{"formula": "O vacancy with added S near the amorphous Al₂O₃/amorphous InGaZnO₄ interface", "case": "a-InGaZnO₄ side of interface 1, d = 2.4 Å", "xc": "HSE06", "remark": "one site in one model; the glass itself may hold the carrier; includes a wider rearrangement of the stack; this method missed its lab check", "+4/0 trap level above the valence band edge of amorphous InGaZnO₄ [eV]": 1.79, "+2/0 trap level above the valence band edge of amorphous InGaZnO₄ [eV]": 1.76}